First-principles data

| Formula | Symmetry | System | Theory | Remark | Result |
|---|---|---|---|---|---|
| tantalum hemicarbide (Ta2C) | P-3m1, #164 | interstitial silver diffusion | HSE06 on r²SCAN geometries | not checked against measurements; a lower, disordered structure isn't counted; a hybrid on so coarse a k-mesh is unreliable in a metal | migration barrier (within the (001) plane) 2.89 eV |
| Cu3Al | Pmmn | Al on Cu's site paired with one Cu vacancy, with the a axis shorter than b | PBEsol | the same calculation in r2SCAN missed its lab check on diffusion in compounds | effective formation energy (stoichiometric crystal at 300 °C) 1.36 eV |
| polar orthorhombic (Pca21) ZrO2 with Yb on 6.25% of the cation sites and compensating vacancies on 1.56% of the O sites | - | stress-free, one quasi-random Zr30Yb2O63 cell, single domain, axis 1 the long one and 3 along the polarization as counted from fluorite | PBEsol | not checked against measurements | piezoelectric constant d33 -2.2 pm/V; piezoelectric constant d31 -1.2 pm/V; piezoelectric constant d32 -3.2 pm/V; piezoelectric constant d15 -2.4 pm/V; piezoelectric constant d24 9.9 pm/V; piezoelectric constant d33,f of a clamped film (along c) -3.74 pm/V |
| copper (Cu) | Fm-3m, #225 | uniaxial tension along [111] superimposed on a constant hydrostatic pressure of 8 GPa, other stress components relaxed, stress and strain relative to the hydrostatic state | r2SCAN | - | lowest phonon frequency (over a small supercell's wavevectors without the translations, negative if imaginary, at 7.5% tensile strain) 2.80 THz; lowest phonon frequency (over a small supercell's wavevectors without the translations, negative if imaginary, at 10% tensile strain) 2.27 THz |
| periclase (magnesium oxide) | - | V_Mg-Na_Mg associate, charge-state-specific ground-state geometry | r2SCAN | not checked against measurements | transition level above valence band (0/-1) 0.22 eV; pressure coefficient of the transition level's height above the valence band (0/-1) 6 meV/GPa; pressure coefficient of the transition level's depth below the conduction band (0/-1) 56 meV/GPa |
| gallium antimonide (GaSb) | F-43m, #216 | Lomer edge dislocation, Burgers vector 1/2⟨110⟩, line along ⟨110⟩, glide plane (001), core structure: 5/7 ring, dipole array with cores 22 Å apart | r2SCAN | not checked against measurements; the cell has little or no gap, so it may not be converged; the crystal between the cell's cores is strongly sheared | shortest Ga-Sb bond (at the Ga core) 2.57 Å; longest Ga-Sb bond (at the Ga core) 2.89 Å; Ga-Ga bond length (at the Ga core) 2.46 Å |
| YMgIn | P-62m, #189 | structure optimized with r2SCAN | PBEsol + Boltzmann transport with a constant mean free path | not checked against measurements | transverse orbital magnetoresistance Δρ/ρ (averaged over three axes, with field times mean free path at 100 T nm) 1.9 %; transverse orbital magnetoresistance Δρ/ρ (averaged over three axes, with field times mean free path at 1000 T nm) 100 %; longitudinal orbital magnetoresistance Δρ/ρ (averaged over three axes, with field times mean free path at 100 T nm) 0.43 %; longitudinal orbital magnetoresistance Δρ/ρ (averaged over three axes, with field times mean free path at 1000 T nm) 9.5 % |
| gas-phase dissociation GeH(NMe2)⁻ → GeH⁻ + NMe2 | - | - | ωB97M-V//ωB97X-D3(BJ) | not checked against measurements | dissociation energy at 0 K 2.43 eV |
| unimolecular decomposition of AlH(NCO)(g) to Al(NCO)(g) and H(g) | - | - | CCSD(T)//ωB97X-D3(BJ) | not checked against measurements | bond dissociation energy at 0 K 1.55 eV |
| the gas-phase reaction Si(OiPr)4 → Si(OH)(OiPr)3 + propene | - | - | transition-state theory on ωB97M-V//PBE0-D3(BJ) | not checked against measurements | log10 of the high-pressure rate constant in s⁻¹ (200 °C) -13.4; log10 of the high-pressure rate constant in s⁻¹ (300 °C) -8.5; log10 of the high-pressure rate constant in s⁻¹ (400 °C) -5.1 |
| bare Au(111) | - | ordered monolayer of the phosphonic acid C6H7O3P (R-PO(OH)2 → RPO3H* + ½ H2, R = phenyl) | r²SCAN+rVV10 on rev-vdW-DF2 geometries | this kind of calculation missed its lab check; without the herringbone reconstruction | packing density with the lowest energy per molecule (out of 3.43, 3.92 and 4.58) 4.58 molecules/nm² |
| reaction BH3(CO)(g) + e⁻ → BH2(CO)⁻(g) + H(g) | - | - | ωB97M-V//ωB97X-D3(BJ) | not checked against measurements | thermochemical threshold energy at 0 K 2.18 eV |
| gas-phase conversion of MoOCl4 to MoO(SiCl3)Cl3 via silylation by SiHCl3 with release of HCl | - | - | ωB97X-D3(BJ) | - | Mo-Cl distance (reacting bond in the first reactant) 2.27 Å; Mo-Cl Mayer bond order (reacting bond in the first reactant) 1.09; Hirshfeld charge on the Mo in the first reactant 0.82 e; H-Si distance (reacting bond in the second reactant) 1.47 Å; H-Si Mayer bond order (reacting bond in the second reactant) 0.94 |
| the intermediate in the aqueous cleavage of the Si-C bond of Si(OSiH3)2(OH)-CH3 (a cluster model of a low-k organosilicate) by HF | - | 3 further explicit waters, etchant at 1 mol/L, associative path; at this point: adduct | B3LYP-D4/C-PCM | - | Si-C distance (bond to the leaving group) 1.870 Å; Si-F distance (new bond) 1.764 Å; angle between the new bond and the bond to the leaving group 94 degrees |
| TiN(111) slab capped by a complete O plane in place of the next N plane, with one O–H bond per three capping O atoms | - | surface O atom (bonded to 3 Ti; accepting an H bond from N; 0.1 Å below the adsorbate-free surface's top heavy atom) beside reacted HNMe2 (turned into C2H8N (with H from the slab, with no bond to the surface)), adsorption density 1.08 nm⁻² | r²SCAN on r²SCAN+rVV10 geometries | an idealized termination; other products may be lower; the hole is probably overscreened in this small cell | Bader charge of O (with the core hole, counting its charge) -0.82 e |
| Ti(NMe2)4 adsorbed on amorphous InGaZnO4 with 6.9 OH per nm² | - | coverage 0.86 per nm², intact | HSE06-D3//r²SCAN+rVV10 | not checked against measurements; one small patch, and a learned potential made the glass; the surface is metastable, as it has a lower form | adsorption energy (negative if bound) -2.18 eV |
| polar orthorhombic (Pca21) ZrO2 with Sr on 3.12% of the cation sites and compensating vacancies on 1.56% of the O sites | - | clamped to the polar phase's (111) plane at +3% biaxial strain, in its own lowest orientation, one quasi-random Zr31SrO63 cell | r²SCAN+rVV10 | not checked against measurements | energy relative to the polar Pca21 film 0.0 meV per formula unit |
| polar orthorhombic (Pca21) Hf0.5Zr0.5O2 with Sc on 6.25% of the cation sites and F on 3.12% of the anion sites | - | stress-free, one quasi-random Hf15Zr15Sc2O62F2 cell, uniform polarization reversal through the tetragonal structure | PBEsol | not checked against measurements | switching barrier 61.8 meV per formula unit; energy of the reversed state relative to the start, with the dopants left in place 7.8 meV per formula unit; spontaneous polarization (half the charge switched along c) 51.8 μC/cm² |
| the reaction MoOBr3* → MoOBr2* + Br* on Mo(110) precovered with 8.9 C per nm² | - | 1.12 nm² cell | harmonic transition-state theory on RPBE//rev-vdW-DF2 | the surface itself rearranges; an adsorbed state may be short-lived; the layer has a lower arrangement that the search missed; may include a further rebuilding of the surface | log10 of the forward rate constant in s⁻¹ (200 °C) 12.5; log10 of the forward rate constant in s⁻¹ (300 °C) 12.5; log10 of the forward rate constant in s⁻¹ (400 °C) 12.5 |
| CH3CH2CH2CH3 adsorbed on Rh(211) | - | - | optB88-vdW//rev-vdW-DF2 | the same calculation in rev-vdW-DF2 missed its lab check on binding energies | harmonic free energy of adsorption at 10 Pa (200 °C) 0.32 eV; harmonic free energy of adsorption at 10 Pa (300 °C) 0.54 eV; harmonic free energy of adsorption at 10 Pa (400 °C) 0.77 eV |
| gas-phase reaction Co(MeCp)(cod) + H2 → CoH(cod) + MeCpH | - | cod: 1,5-cyclooctadiene | transition-state theory on PBE0-D3(BJ) | not checked against measurements; the products need a change of spin; oxidative addition wasn't searched | log10 of the rate per molecule in s⁻¹ under 100 Pa of the co-reactant (200 °C) -17.4; log10 of the rate per molecule in s⁻¹ under 100 Pa of the co-reactant (300 °C) -13.6; log10 of the rate per molecule in s⁻¹ under 100 Pa of the co-reactant (400 °C) -10.9 |
| (0001)-oriented wurtzite-type AlN between Ti(0001) electrodes at zero bias | - | 8 cation planes thick, hcp Ti strained to fit the film, single domain, at the interface that the polarization points toward | r²SCAN+rVV10 | not checked against measurements; the electrode is strained by up to 5.9%; an interface reacted; the film reconstructed here | areal density of contacts from the film's N to the electrode's Ti 72.1 per nm²; shortest length of contacts from the film's N to the electrode's Ti 2.09 Å; mean length of contacts from the film's N to the electrode's Ti 2.11 Å; areal density of contacts from the film's Al to the electrode's Ti 36.0 per nm²; shortest length of contacts from the film's Al to the electrode's Ti 2.86 Å; mean length of contacts from the film's Al to the electrode's Ti 2.87 Å |
| F_O in amorphous In-Ga-Zn-O (In:Ga:Zn = 1:4:1) | - | in place of an O atom that had three Ga neighbors at 1.83, 1.87 and 1.97 Å, Fermi level at the bottom of the conduction band, with 1/2 F2 and 1/2 O2 as references | HSE06 | a learned potential made the glass; not checked against measurements; one site in one model | formation energy (charge +1) -0.06 eV |
| amorphous phase of In-Ga-Zn-O with 3:1:1 cation stoichiometry | - | Zn atom (bonded to 3 O at 1.90 to 1.95 Å), sample 1, generated by quenching, no defect introduced | r²SCAN with semicore states | such values missed their lab check; a learned potential made the glass | quadrupole coupling C_Q of ⁶⁷Zn 47.0 MHz |